First-principles data

PBEsol ΔSCF on r²SCAN+rVV10 geometries predicts that a surface Zr atom (bonded to 6 O, and to C of the adsorbate; 1.2 Å below the adsorbate-free surface's top heavy atom) beside the adsorbed product of the step O-Zr(NMe2)3* → O-Zr(NMe2)(NMeCH2)* + HNMe2 (earlier: Zr(NMe2)4 binds at O-H and loses NMe2 as HNMe2) on OH-terminated m-ZrO2(-111) (4.5 bridging OH nm⁻²) (adsorption density 0.75 nm⁻²) (remark: its lab check passed, but had no case like this; the product may have lower forms; less sure for a transition metal in a compound) has a Zr 3d5/2 chemical shift referenced to the substrate's own Zr 3d5/2 line of -0.02 eV.
PBEsol ΔSCF on r²SCAN+rVV10 geometries gives a Zr atom (in C9H17N2Zr; bonded to 2 N and 5 C, and to 2 O of the surface) of the adsorbed product of the step O-H* + ZrCp(NMe2)3 → O-Zr(C5H5)(NMe2)2* + HNMe2 on amorphous HfO2 surface at a coverage of 6.7 OH per nm² (adsorption density 0.84 nm⁻²) (remark: not checked against measurements; one small patch, and a learned potential made the glass; the product may have lower forms; less sure for a transition metal in a compound) a ΔE_B Zr 3d5/2 relative to ZrCp(NMe2)3 in the gas phase, Zr with 3 N and 5 C neighbours of -0.05 eV.